{"formula": "amorphous SiO2 with 4.1×10¹⁴ OH/cm²", "case": "reaction Mo(CO)6 → Mo(CO)5* + CO at a full inhibitor layer of bis(dimethylamino)dimethylsilane (bound by SiMe2(NMe2)2 + H* → SiC4H12N* + C2H7N; 2.1 per nm²), less one molecule per cell,, surface cell area 1.45 nm²", "xc": "r²SCAN+rVV10", "remark": "not checked against measurements; one patch of a glass that a learned potential made; the reference layer relaxed to a lower form; the slab has a lower form", "ΔE‡ relative to the separated reactants [eV]": 0.83, "Ea from the adsorbed state [eV]": 1.43, "transition-state energy difference between the inhibited and uninhibited surfaces (inhibited − uninhibited, each at its best site) [eV]": 0.46, "energy change of reaction from isolated reactants to adsorbed products [eV]": 0.66, "energy of the separated products relative to the separated reactants [eV]": 0.86}
{"formula": "amorphous Si3N4 with 4.3 NH2 and 4.3 NH per nm²", "case": "reaction N-H* + Hf(MeCp)2Me2 → N-Hf(MeCp)2Me* + CH4 (Hf(MeCp)2Me2 = dimethylbis(methylcyclopentadienyl)hafnium) at a full inhibitor layer of acetylacetone (enol) (bound by Hacac + NH2* → C5H7O2* + NH3; 3.4 per nm²), 1.16 nm² cell", "xc": "r²SCAN+rVV10", "remark": "not checked against measurements; from a constrained structure, not a true saddle; its edge-sharing tetrahedra may be unusually reactive; one patch of a glass that a learned potential made; the slab has a lower form", "ΔE‡ relative to the separated reactants [eV]": 7.77, "Ea from the adsorbed state [eV]": 8.53, "transition-state energy difference between the inhibited and uninhibited surfaces (inhibited − uninhibited, each at its best site) [eV]": 7.65}